Ba2HfSe4 in P2_1/m, #11 by MACE-MPA-0+D3(BJ) (machine-learned potential) -> E_f -1.74 eV/atom